{"compound": "Al3SbAs2", "space_group": "#156", "system": "(11-20) face, 4.2 Å slab", "method": "PET-MAD-S 1.6 (machine-learned potential)", "surface formation energy [J/m2]": 0.6}
{"compound": "GeSn2N4", "space_group": "#11", "system": "(010) face, 8.3 Å slab", "method": "r²SCAN+D3(BJ)", "remark": "doubtful: it includes the strain energy of another functional's geometry", "surface formation energy [J/m2]": 1.9}
{"compound": "wurtzite InP", "space_group": "P63mc", "system": "(10-10) surface, 14.6 Å film", "method": "revPBE+D3(BJ)", "remark": "doubtful: it includes the strain energy of another functional's geometry", "surface formation energy [J/m2]": 0.8, "expt.": "InP (F-43m): surface energy = 0.86 J/m² ((110) face, fracture surface energy)"}
{"compound": "beta-MoGe2", "space_group": "I4/mmm", "system": "(001) surface, 16.4 Å film", "method": "rSCAN", "remark": "doubtful: it includes the strain energy of another functional's geometry", "surface formation energy [J/m2]": 1.5}
{"compound": "InNi4Sb", "space_group": "#187", "system": "(11-20) face, 6.3 Å slab", "method": "DFT (PBE)", "remark": "doubtful: it includes the strain energy of another functional's geometry", "surface formation energy [J/m2]": 0.9}
{"compound": "ordered Hf0.5Ti0.5O2", "space_group": "#12", "system": "(100) face, 15.4 Å slab", "method": "MACE-MPA-0 (machine-learned potential)", "surface formation energy [J/m2]": 0.9}
{"compound": "rutile (titanium dioxide)", "system": "(110) face, 12.9 Å slab", "method": "DFT (LDA)", "surface formation energy [J/m2]": 0.8, "expt.": "TiO2 (rutile, P42/mnm): mean surface energy = 2.2 J/m² (anhydrous surface)"}
{"compound": "CuGaS2", "space_group": "P3m1", "system": "(11-20) surface, 3.7 Å film", "method": "PET-OMat-S (machine-learned potential)", "surface formation energy [J/m2]": 0.2}
{"compound": "rhombohedral antimony", "space_group": "#166", "system": "(11-20) face, 4.4 Å slab", "method": "PET-OMAD-S (machine-learned potential)", "surface formation energy [J/m2]": 0.3}
{"compound": "Sn4Pt", "space_group": "#68", "system": "(001) face, 6.5 Å slab", "method": "DFT (LDA)", "remark": "doubtful: it includes the strain energy of another functional's geometry", "surface formation energy [J/m2]": 0.8}
{"compound": "InZr2C MAX phase", "space_group": "#194", "system": "(11-20) face, 6.7 Å slab", "method": "DFT (PBEsol)", "surface formation energy [J/m2]": 2.1}
{"compound": "ordered Ta0.5Nb0.5As0.5P0.5", "space_group": "#44", "system": "(100) face, 10.1 Å slab", "method": "DFT (PBEsol)", "surface formation energy [J/m2]": 2.7}
{"compound": "anatase-type tin dioxide", "space_group": "#141", "system": "(001) face, 5.2 Å slab", "method": "DFT (PBEsol)", "remark": "doubtful: it includes the strain energy of another functional's geometry", "surface formation energy [J/m2]": 1.7}
{"compound": "LaRbCl4", "space_group": "#166", "system": "(11-20) face, 10.2 Å slab", "method": "PET-OMAD-S (machine-learned potential)", "surface formation energy [J/m2]": 0.1}
{"compound": "NiFeMn", "space_group": "#107", "system": "(100) face, 3.6 Å slab", "method": "SevenNet-l3i5 (machine-learned potential)", "surface formation energy [J/m2]": 2.4}
{"compound": "ordered SrSe0.5S0.5", "space_group": "#123", "system": "(110) face, 9.3 Å slab", "method": "PBE+D3(BJ)", "remark": "doubtful: it includes the strain energy of another functional's geometry", "surface formation energy [J/m2]": 0.5}